First-principles data

Formula & Space group & Theory & Remark & Volume per atom [Å³/atom] \\
\hline
CaFe2Si2 & I4/mmm & PET-OMat-S (machine-learned potential) & doubtful: it relaxed to a cell whose proportions differ from the given one's by over 8% & 15.4 \\
RbNaAg4Au2S4 & C2/m & HSE06 & - & 29.3 \\